DFT results

| Compound | Symmetry | Case | Functional | Mean distance from O to 3 Ga neighbours (for the defect's O, 64-site cell, one k-point) [Å] | Mean distance from Si to 4 Ga neighbours (for the defect's Si, 64-site cell, one k-point) [Å] | Net spin moment [μB] |
|---|---|---|---|---|---|---|
| zinc-blende GaAs | No. 216 | arsenic-site oxygen neighboring arsenic-site silicon, charge 0, Cs symmetry | r2SCAN | 2.026 | 2.370 | 0 |